compound & symmetry & functional & cell volume per atom [Å3/atom] \\
\hline
LaBa$_2$N$_2$H & P$\bar{3}$m1, trigonal & DFT-HSE06 & 21.6 \\